Calculated properties

Q: What does PBEsol on HSE06 geometries give for the Zr_Al-Y_Al associate in wurtzite aluminum nitride (charge -1, spin 1, about Cs symmetry, nucleus: Al with 4 N at 1.88 to 1.90 Å, 5.41 Å from the atom with the most spin, mean of 2 alike) (remark: sensitive to the k-mesh)?
A: The aluminum-27 nuclear quadrupole coupling eQV_zz/h is 1.63 MHz and the atomic spin population (Voronoi partitioning) is 0.003 electrons.

Task: estimate the DD-PBE0 on HSE06 geometries result for the Y_Al-Ca_Al associate in alpha-aluminum oxide (charge 0, spin 1/2, about C1 symmetry, nucleus: Al with 6 O at 1.84 to 1.98 Å, 1.98 Å from the atom with the most spin).
Answer: aluminum-27 nuclear quadrupole coupling eQV_zz/h 6.72 MHz and atomic spin population (Voronoi partitioning) 0.000 electrons